Formula, Case, Method, H-H distance (forming bond) [Å], H-H Mayer bond order (forming bond)
transition state of the gas-phase protolysis SiH(N(CH3)2)3 + HCl → SiCl(N(CH3)2)3 + H2, on the singlet surface, ωB97X-D3(BJ), 0.83, 0.60